- Ga2TeS4 (I4/m, tetragonal): r²SCAN and r²SCAN+rVV10 electronic permittivity 7.27, ionic permittivity 9.37, refractive index 2.70, birefringence 0.429, reflectance below the gap 0.211, electronic polarisability 26.0 Å³ per formula unit